Simulation summary

- P42/nmc tetragonal Hf₀.₅Zr₀.₅O₂ containing 6.25% titanium on the metal sites, in-plane cell vectors of the polar phase's (001) plane scaled by -3% biaxial strain, own orientation of lowest energy, one special quasi-random Hf₁₅Zr₁₅Ti₂O₆₄ cell: r²SCAN (remark: not checked against measurements; the tetragonal cell is distorted, and is tetragonal only on average) mean high-frequency relative permittivity 4.92
- P42/nmc tetragonal Hf₀.₅Zr₀.₅O₂, Ga on 12.5% of cation sites, compensating O vacancies on 3.12% of O sites, in-plane cell vectors of the polar phase's (111) plane scaled by +2% biaxial strain, own orientation of lowest energy, one special quasi-random Hf₁₄Zr₁₄Ga₄O₆₂ cell: DFT-LDA (remark: not checked against measurements; the tetragonal cell is distorted, and is tetragonal only on average) mean high-frequency relative permittivity 5.16
- monoclinic (P21/c) ZrO2 with Ba on 3.12% of the cation sites and Ta on 6.25% of the cation sites, stress-free, one quasi-random Zr29Ta2BaO64 cell: HSE (remark: not checked against measurements) mean high-frequency relative permittivity 4.55
- tetragonal (P42/nmc) ZrO2 with Gd on 3.12% of the cation sites, Sc on 3.12% of the cation sites and compensating vacancies on 1.56% of the O sites, stress-free, one quasi-random Zr30GdScO63 cell: DFT-LDA (remark: not checked against measurements) mean high-frequency relative permittivity 5.53
- monoclinic (P21/c) Hf0.5Zr0.5O2 with In on 12.5% of the cation sites and Ta on 12.5% of the cation sites, stress-free, one quasi-random Hf12Zr12In4Ta4O64 cell: DFT-LDA (remark: not checked against measurements) mean high-frequency relative permittivity 5.23
- vacancy-compensated Sm-doped Pca2₁ Hf₀.₅Zr₀.₅O₂, Sm on 6.25% of cation sites and vacancies on 1.56% of O sites, zero stress, one Hf₁₅Zr₁₅Sm₂O₆₃ special quasirandom structure (SQS): r2SCAN+rVV10 (remark: not checked against measurements) mean high-frequency relative permittivity 4.85
- polar orthorhombic (Pca21) HfO₂ with Ti on 6.25% of the cation sites, zero stress, one Hf₃₀Ti₂O₆₄ special quasirandom structure (SQS): HSE (remark: not checked against measurements) mean high-frequency relative permittivity 4.51
- HfO₂:(Lu,Ta) in the polar Pca2₁ phase, on 12.5% and 12.5% of cation sites respectively, zero stress, one Hf₂₄Lu₄Ta₄O₆₄ special quasirandom structure (SQS): r2SCAN+rVV10 (remark: not checked against measurements) mean high-frequency relative permittivity 4.80
- monoclinic (P21/c) Hf0.5Zr0.5O2 with La on 6.25% of the cation sites, Ti on 3.12% of the cation sites and compensating vacancies on 1.56% of the O sites, stress-free, one quasi-random Zr15Hf14La2TiO63 cell: GGA-PBEsol (remark: not checked against measurements) mean high-frequency relative permittivity 5.14
- P42/nmc tetragonal HfO₂, Gd on 6.25% of cation sites, compensating O vacancies on 1.56% of O sites, in-plane cell vectors of the polar phase's (001) plane scaled by +1% biaxial strain, own orientation of lowest energy, one special quasi-random Hf₃₀Gd₂O₆₃ cell: r²SCAN (remark: not checked against measurements; the tetragonal cell is distorted, and is tetragonal only on average) mean high-frequency relative permittivity 4.46
- P42/nmc tetragonal ZrO₂, Zn on 3.12% of cation sites, compensating O vacancies on 1.56% of O sites, in-plane cell vectors of the polar phase's (111) plane scaled by +2% biaxial strain, own orientation of lowest energy, one special quasi-random Zr₃₁ZnO₆₃ cell: GGA-PBEsol (remark: not checked against measurements; the tetragonal cell is distorted, and is tetragonal only on average) mean high-frequency relative permittivity 5.44
- vacancy-compensated Sc-doped Pca2₁ HfO₂, Sc on 12.5% of cation sites and vacancies on 3.12% of O sites, zero stress, one Hf₂₈Sc₄O₆₂ special quasirandom structure (SQS): r²SCAN (remark: not checked against measurements) mean high-frequency relative permittivity 4.64
- monoclinic (P21/c) HfO2 with Al on 6.25% of the cation sites and V on 6.25% of the cation sites, stress-free, one quasi-random Hf28Al2V2O64 cell: r²SCAN (remark: not checked against measurements) mean high-frequency relative permittivity 4.70
- monoclinic P21/c Hf₀.₅Zr₀.₅O₂ doped with 25% Ti on the cation sites, zero stress, one Hf₁₂Zr₁₂Ti₈O₆₄ special quasirandom structure (SQS): r²SCAN (remark: not checked against measurements) mean high-frequency relative permittivity 5.14
- monoclinic P21/c ZrO₂ co-doped with Ga (12.5%) and Ta (12.5%) on the cation sublattice, zero stress, one Zr₂₄Ga₄Ta₄O₆₄ special quasirandom structure (SQS): GGA-PBEsol (remark: not checked against measurements) mean high-frequency relative permittivity 5.35
- tetragonal-phase HfO₂ (P42/nmc) with substitutional nitrogen on 6.25% of the anion sublattice and 3.12% of oxygen sites left empty as compensating vacancies, Hf₃₂O₅₈N₄ supercell, zero stress: r2SCAN+rVV10 (remark: not checked against measurements; the tetragonal cell is distorted, and is tetragonal only on average) mean high-frequency relative permittivity 4.92